First-principles data

PBEsol run on B2 RuAl in Pm-3m, (110) surface, 6.4 Å film (remark: doubtful: it includes the strain energy of another functional's geometry) finished: surface energy = 2.5 J/m²
r²SCAN run on B2 C1 Lu1 Ni2 (100) surface in I4/mmm, 8.7 Å film (remark: doubtful: it includes the strain energy of another functional's geometry) finished: surface energy = 2.5 J/m²